Relaxed structures from a DFT study of SiH3(NMe2) adsorbed on amorphous Si3N4 with 4.3 F and 4.3 NH per nm²

They can include metastable forms and reference structures, such as a clean host or a free molecule. Learned potentials proposed many of the starting structures, and made any amorphous part.

A slab (C2F5H27N42Si32), relaxed in r2SCAN+rVV10 with the first 39 atoms held:
108
Lattice="10.7284 0 0 0.5929 10.8538 0 0 0 30" pbc="T T F"
H 2.188 4.547 5
H 5.754 2.33 5.18
H 10.494 4.261 5.169
H 3.997 7.335 5.398
H 6.981 8.052 5.417
H 3.483 2.948 5.589
H 6.258 10.457 5.727
H 5.228 4.859 5.786
Si 1.007 4.577 5.898
H 1.956 8.568 6.009
H 10.335 1.802 6.179
N 3.734 6.919 6.282
Si 5.192 1.868 6.478
N 3.711 2.662 6.536
N 8.811 6.255 6.483
H 2.967 10.382 6.474
N 5.474 0.144 6.553
H 8.732 0.884 6.606
H 11.187 8.916 6.608
N 0.959 6.191 6.706
Si 7.428 7.49 6.714
N 8.138 0.096 6.828
Si 4.791 5.75 6.882
Si 2.231 7.385 6.867
N 10.335 8.554 7.019
N 1.193 3.546 7.276
Si 10.277 6.88 7.401
N 3.258 10.443 7.433
Si 10.619 2.415 7.501
N 6.178 6.616 7.522
Si 6.697 0.455 7.707
N 6.376 2.136 7.84
Si 2.889 3.427 7.774
Si 9.291 9.658 7.783
Si 8.696 4.95 7.914
N 7.897 8.588 7.904
N 9.094 3.269 7.985
N 3.942 4.813 8.137
N 2.371 7.853 8.543
Si 2.265 0.799 8.618
N 0.541 1.138 8.562
Si 3.482 9.263 8.637
Si 7.496 3.033 8.816
N 9.795 5.959 8.791
N 7.269 4.739 8.882
N 3.083 2.27 9.004
N 4.98 8.64 9.028
Si 6.64 8.919 9.036
Si 6.42 6.199 9.21
N 7.104 10.532 9.345
N 9.642 10.507 9.317
Si 3.924 5.096 9.827
N 3.423 10.565 9.811
Si 10.522 0.255 9.894
Si 1.956 7.07 10.109
N 7.056 7.579 10.068
N 5.008 6.292 10.238
N 2.297 5.339 10.282
N 7.79 2.453 10.418
Si 10.018 5.751 10.459
Si 8.423 10.327 10.525
Si 3.658 2.456 10.633
N 4.644 3.804 10.641
Si 4.69 7.944 10.636
N 0.957 9.681 10.627
N 11.097 7.054 10.744
N 10.497 4.108 10.828
N 3.027 7.996 11.146
N 4.747 1.269 11.218
Si 9.423 2.743 11.229
N 10.479 1.358 11.258
Si 1.429 4.243 11.344
Si 4.376 10.708 11.268
Si 10.635 8.564 11.441
N 8.954 8.852 11.38
Si 6.47 1.738 11.483
H 4.994 4.089 11.549
N 8.709 6.021 11.534
Si 7.918 7.507 11.505
N 2.208 2.709 11.571
N 5.271 9.273 11.616
N 7.372 0.376 11.891
Si 2.131 9.36 11.86
Si 1.272 1.397 12.209
H 8.618 5.391 12.32
N 2.928 10.841 12.316
H 5.529 9.132 12.586
F 6.317 2.78 12.682
F 8.981 3.051 12.731
F 1.399 4.935 12.784
F 7.015 7.536 12.826
H 7.954 10.768 12.81
N 0.865 8.774 12.883
H 0.988 8.054 13.582
F 0.795 1.771 13.672
H 9.081 0.772 14.412
H 5.099 0.867 14.442
H 9.587 9.186 14.549
H 7.617 1.71 14.701
H 5.634 9.302 14.735
N 7.949 10.473 14.777
H 8.059 8.379 14.945
C 8.166 0.818 15.008
C 8.672 9.258 15.144
Si 6.269 10.57 15.181
H 8.45 0.923 16.064
H 8.958 9.252 16.206
H 5.988 10.74 16.636

A slab (C2F5H27N42Si32), relaxed in r2SCAN+rVV10 with the first 39 atoms held:
108
Lattice="10.7284 0 0 0.5929 10.8538 0 0 0 30" pbc="T T F"
H 2.188 4.547 5
H 5.754 2.33 5.18
H 10.494 4.261 5.169
H 3.997 7.335 5.398
H 6.981 8.052 5.417
H 3.483 2.948 5.589
H 6.258 10.457 5.727
H 5.228 4.859 5.786
Si 1.007 4.577 5.898
H 1.956 8.568 6.009
H 10.335 1.802 6.179
N 3.734 6.919 6.282
Si 5.192 1.868 6.478
N 3.711 2.662 6.536
N 8.811 6.255 6.483
H 2.967 10.382 6.474
N 5.474 0.144 6.553
H 8.732 0.884 6.606
H 11.187 8.916 6.608
N 0.959 6.191 6.706
Si 7.428 7.49 6.714
N 8.138 0.096 6.828
Si 4.791 5.75 6.882
Si 2.231 7.385 6.867
N 10.335 8.554 7.019
N 1.193 3.546 7.276
Si 10.277 6.88 7.401
N 3.258 10.443 7.433
Si 10.619 2.415 7.501
N 6.178 6.616 7.522
Si 6.697 0.455 7.707
N 6.376 2.136 7.84
Si 2.889 3.427 7.774
Si 9.291 9.658 7.783
Si 8.696 4.95 7.914
N 7.897 8.588 7.904
N 9.094 3.269 7.985
N 3.942 4.813 8.137
N 2.371 7.853 8.543
Si 2.265 0.799 8.618
N 0.541 1.138 8.562
Si 3.482 9.263 8.637
Si 7.496 3.033 8.816
N 9.795 5.959 8.791
N 7.269 4.739 8.882
N 3.083 2.27 9.003
N 4.98 8.641 9.029
Si 6.64 8.919 9.037
Si 6.42 6.199 9.21
N 7.104 10.532 9.345
N 9.643 10.507 9.317
Si 3.924 5.096 9.827
N 3.423 10.565 9.811
Si 10.522 0.254 9.894
Si 1.956 7.07 10.109
N 7.057 7.579 10.067
N 5.008 6.292 10.238
N 2.297 5.339 10.282
N 7.79 2.452 10.418
Si 10.019 5.751 10.459
Si 8.423 10.327 10.525
Si 3.658 2.456 10.633
N 4.644 3.804 10.641
Si 4.689 7.945 10.636
N 0.957 9.681 10.627
N 11.098 7.054 10.743
N 10.497 4.108 10.827
N 3.027 7.995 11.146
N 4.748 1.269 11.216
Si 9.423 2.743 11.229
N 10.48 1.358 11.258
Si 1.429 4.243 11.344
Si 4.376 10.707 11.267
Si 10.635 8.564 11.441
N 8.954 8.852 11.381
Si 6.469 1.738 11.482
H 4.994 4.089 11.549
N 8.709 6.021 11.534
Si 7.918 7.507 11.505
N 2.208 2.709 11.572
N 5.271 9.272 11.616
N 7.374 0.377 11.892
Si 2.131 9.36 11.86
Si 1.272 1.396 12.209
H 8.62 5.391 12.32
N 2.928 10.841 12.316
H 5.521 9.129 12.588
F 6.315 2.78 12.68
F 8.981 3.051 12.73
F 1.398 4.935 12.784
F 7.016 7.536 12.826
H 7.957 10.766 12.809
N 0.865 8.773 12.883
H 0.989 8.05 13.579
F 0.794 1.77 13.672
H 5.088 0.817 14.397
H 9.077 0.772 14.427
H 9.606 9.199 14.56
H 7.604 1.703 14.695
H 5.655 9.259 14.738
N 7.952 10.463 14.78
H 8.085 8.37 14.941
C 8.155 0.817 15.013
C 8.686 9.255 15.149
Si 6.267 10.544 15.165
H 8.428 0.932 16.07
H 8.965 9.249 16.212
H 5.966 10.742 16.612

A slab (C2F5H27N42Si32), relaxed in r2SCAN+rVV10 with the first 39 atoms held:
108
Lattice="10.7284 0 0 0.5929 10.8538 0 0 0 30" pbc="T T F"
H 2.188 4.547 5
H 5.754 2.33 5.18
H 10.494 4.261 5.169
H 3.997 7.335 5.398
H 6.981 8.052 5.417
H 3.483 2.948 5.589
H 6.258 10.457 5.727
H 5.228 4.859 5.786
Si 1.007 4.577 5.898
H 1.956 8.568 6.009
H 10.335 1.802 6.179
N 3.734 6.919 6.282
Si 5.192 1.868 6.478
N 3.711 2.662 6.536
N 8.811 6.255 6.483
H 2.967 10.382 6.474
N 5.474 0.144 6.553
H 8.732 0.884 6.606
H 11.187 8.916 6.608
N 0.959 6.191 6.706
Si 7.428 7.49 6.714
N 8.138 0.096 6.828
Si 4.791 5.75 6.882
Si 2.231 7.385 6.867
N 10.335 8.554 7.019
N 1.193 3.546 7.276
Si 10.277 6.88 7.401
N 3.258 10.443 7.433
Si 10.619 2.415 7.501
N 6.178 6.616 7.522
Si 6.697 0.455 7.707
N 6.376 2.136 7.84
Si 2.889 3.427 7.774
Si 9.291 9.658 7.783
Si 8.696 4.95 7.914
N 7.897 8.588 7.904
N 9.094 3.269 7.985
N 3.942 4.813 8.137
N 2.371 7.853 8.543
Si 2.267 0.801 8.616
N 0.543 1.139 8.562
Si 3.482 9.264 8.638
Si 7.495 3.033 8.816
N 9.793 5.959 8.791
N 7.269 4.739 8.883
N 3.086 2.271 9.003
N 4.979 8.642 9.032
Si 6.64 8.916 9.039
Si 6.419 6.199 9.211
N 7.108 10.531 9.346
N 9.651 10.506 9.316
Si 3.922 5.098 9.827
N 3.423 10.568 9.806
Si 10.532 0.252 9.899
Si 1.953 7.075 10.111
N 7.061 7.576 10.067
N 5.007 6.294 10.237
N 2.295 5.342 10.282
N 7.784 2.448 10.419
Si 10.015 5.754 10.459
Si 8.43 10.327 10.516
Si 3.657 2.458 10.633
N 4.644 3.806 10.644
Si 4.68 7.945 10.638
N 0.967 9.685 10.645
N 11.093 7.058 10.74
N 10.493 4.111 10.827
N 4.745 1.267 11.22
Si 9.421 2.745 11.232
N 3.022 7.994 11.153
N 10.479 1.362 11.256
Si 1.426 4.245 11.341
Si 4.368 10.706 11.263
Si 10.635 8.569 11.441
N 8.952 8.86 11.377
Si 6.463 1.747 11.485
N 8.706 6.023 11.536
Si 7.919 7.511 11.506
N 2.207 2.712 11.568
H 4.984 4.096 11.554
N 5.271 9.273 11.612
N 7.382 0.386 11.889
Si 2.132 9.351 11.899
Si 1.27 1.4 12.206
H 8.635 5.406 12.334
N 2.926 10.849 12.314
H 5.438 9.115 12.598
F 6.307 2.772 12.693
F 8.975 3.048 12.731
F 1.394 4.933 12.782
F 7.04 7.561 12.842
H 7.97 10.749 12.77
N 0.844 8.766 12.892
H 0.959 8.038 13.583
F 0.802 1.774 13.671
H 4.489 6.581 13.78
H 5.768 8.843 14.539
H 4.969 10.44 14.473
H 2.224 6.681 14.709
N 3.68 8.819 14.845
Si 3.636 7.09 14.885
C 4.979 9.463 14.974
H 2.553 10.569 15.124
H 1.69 9.078 15.493
C 2.657 9.574 15.564
H 5.249 9.638 16.025
H 4.142 6.499 16.159
H 2.91 9.69 16.628

A slab (C2F5H27N42Si32), relaxed in r2SCAN+rVV10 with the first 39 atoms held:
108
Lattice="10.7284 0 0 0.5929 10.8538 0 0 0 30" pbc="T T F"
H 2.188 4.547 5
H 5.754 2.33 5.18
H 10.494 4.261 5.169
H 3.997 7.335 5.398
H 6.981 8.052 5.417
H 3.483 2.948 5.589
H 6.258 10.457 5.727
H 5.228 4.859 5.786
Si 1.007 4.577 5.898
H 1.956 8.568 6.009
H 10.335 1.802 6.179
N 3.734 6.919 6.282
Si 5.192 1.868 6.478
N 3.711 2.662 6.536
N 8.811 6.255 6.483
H 2.967 10.382 6.474
N 5.474 0.144 6.553
H 8.732 0.884 6.606
H 11.187 8.916 6.608
N 0.959 6.191 6.706
Si 7.428 7.49 6.714
N 8.138 0.096 6.828
Si 4.791 5.75 6.882
Si 2.231 7.385 6.867
N 10.335 8.554 7.019
N 1.193 3.546 7.276
Si 10.277 6.88 7.401
N 3.258 10.443 7.433
Si 10.619 2.415 7.501
N 6.178 6.616 7.522
Si 6.697 0.455 7.707
N 6.376 2.136 7.84
Si 2.889 3.427 7.774
Si 9.291 9.658 7.783
Si 8.696 4.95 7.914
N 7.897 8.588 7.904
N 9.094 3.269 7.985
N 3.942 4.813 8.137
N 2.371 7.853 8.543
Si 2.265 0.799 8.618
N 0.541 1.138 8.563
Si 3.483 9.262 8.637
Si 7.496 3.032 8.815
N 9.794 5.959 8.791
N 7.269 4.739 8.882
N 3.084 2.27 9.003
N 4.98 8.64 9.028
Si 6.639 8.919 9.036
Si 6.42 6.198 9.21
N 7.104 10.532 9.346
N 9.642 10.507 9.318
Si 3.924 5.096 9.827
N 3.423 10.565 9.81
Si 10.522 0.253 9.895
Si 1.957 7.071 10.11
N 7.057 7.579 10.065
N 5.009 6.292 10.238
N 2.297 5.34 10.282
N 7.79 2.448 10.417
Si 10.02 5.752 10.458
Si 8.422 10.326 10.527
Si 3.658 2.457 10.633
N 4.645 3.803 10.639
Si 4.692 7.944 10.637
N 0.957 9.68 10.628
N 11.098 7.054 10.745
N 10.499 4.108 10.824
N 3.029 7.997 11.145
N 4.746 1.269 11.222
Si 9.424 2.746 11.225
N 10.478 1.359 11.259
Si 1.429 4.244 11.344
Si 4.374 10.709 11.267
Si 10.635 8.564 11.445
N 8.953 8.851 11.379
Si 6.47 1.734 11.482
H 4.997 4.089 11.546
N 8.707 6.018 11.532
Si 7.919 7.504 11.501
N 2.208 2.709 11.57
N 5.27 9.275 11.614
N 7.364 0.369 11.898
Si 2.131 9.36 11.861
Si 1.272 1.398 12.209
H 8.633 5.4 12.329
N 2.927 10.843 12.316
H 5.576 9.143 12.57
F 6.316 2.783 12.676
F 8.979 3.061 12.725
F 1.397 4.934 12.783
F 6.998 7.532 12.808
H 7.984 10.757 12.816
N 0.866 8.776 12.884
H 0.974 8.069 13.597
F 0.798 1.776 13.672
H 8.849 1.182 14.197
H 10.269 10.485 14.371
H 9.167 7.998 14.615
H 6.475 1.349 14.658
C 8.9 0.271 14.796
N 8.197 10.432 14.765
H 6.163 10.778 15.201
C 6.531 0.439 15.263
H 6.871 8.277 15.419
Si 8.246 8.826 15.43
H 9.193 0.554 15.817
H 6.688 0.748 16.307
H 8.75 8.826 16.835
